Calculated properties

Calculations on GePdRuSi [Pmn2₁] with SevenNet-0 (machine-learned potential) yield a Voigt–Reuss–Hill shear modulus of 37.79 GPa, a Hill-averaged Young's modulus of 104.6 GPa, a Voigt-Reuss-Hill Poisson ratio ν_VRH of 0.384, a speed of sound (longitudinal, polycrystalline) of 4.858 km s⁻¹, a v_t (polycrystal) of 2.108 km s⁻¹ and a θ_D from the mean sound velocity of 287.2 K.
Calculations on SSeZn₂ [R3m] with PBE+D3 yield a Voigt–Reuss–Hill shear modulus of 24.26 GPa, a Hill-averaged Young's modulus of 65.01 GPa, a single-crystal elastic constant C11 of 110.9 GPa, a single-crystal elastic constant C12 of 51.36 GPa and a single-crystal elastic constant C13 of 42.53 GPa.
With PET-OMat-S (machine-learned potential), we obtain for Si₂TiW [Pmc2₁] a Voigt–Reuss–Hill shear modulus of 91.33 GPa, a Hill-averaged Young's modulus of 235.7 GPa, a Voigt-Reuss-Hill Poisson ratio ν_VRH of 0.290, a speed of sound (longitudinal, polycrystalline) of 6.124 km s⁻¹, a v_t (polycrystal) of 3.328 km s⁻¹ and a θ_D from the mean sound velocity of 453.4 K.
With r²SCAN, we obtain for wurtzite MgSe [P6₃mc] a Voigt–Reuss–Hill shear modulus of 17.46 GPa, a Hill-averaged Young's modulus of 46.96 GPa, a single-crystal elastic constant C11 of 75.69 GPa, a single-crystal elastic constant C12 of 42.03 GPa and a single-crystal elastic constant C13 of 35.35 GPa.
Calculations on FePtNi6 [Fm-3m] with MACE-MPA-0 (machine-learned potential) yield a Voigt–Reuss–Hill shear modulus of 95.11 GPa, a Hill-averaged Young's modulus of 248.7 GPa, a single-crystal elastic constant C11 of 293.5 GPa, a single-crystal elastic constant C12 of 176.6 GPa, a single-crystal elastic constant C44 of 131.8 GPa and a Voigt-Reuss-Hill Poisson ratio ν_VRH of 0.308.
With GFN1-xTB (tight binding), we obtain for Al₃GaIn₃P₇ [R3m] a Voigt–Reuss–Hill shear modulus of 29.34 GPa, a Hill-averaged Young's modulus of 77.13 GPa, a single-crystal elastic constant C11 of 109.7 GPa, a single-crystal elastic constant C12 of 50.67 GPa, a single-crystal elastic constant C13 of 43.32 GPa and a single-crystal elastic constant C33 of 130.4 GPa.
Calculations on IrMoSi [F4̄3m] with PET-OMat-S (machine-learned potential) yield a Voigt–Reuss–Hill shear modulus of 64.64 GPa, a Hill-averaged Young's modulus of 176.9 GPa, a single-crystal elastic constant C11 of 284.7 GPa, a single-crystal elastic constant C12 of 193.0 GPa, a single-crystal elastic constant C44 of 81.34 GPa and a Voigt-Reuss-Hill Poisson ratio ν_VRH of 0.368.
Calculations on GaInSe₂ [R3m] with PET-OMAD-S+D3(BJ) (machine-learned potential) yield a Voigt–Reuss–Hill shear modulus of 20.16 GPa, a Hill-averaged Young's modulus of 50.93 GPa, a single-crystal elastic constant C11 of 80.46 GPa, a single-crystal elastic constant C12 of 28.66 GPa, a single-crystal elastic constant C13 of 16.22 GPa and a single-crystal elastic constant C33 of 51.23 GPa.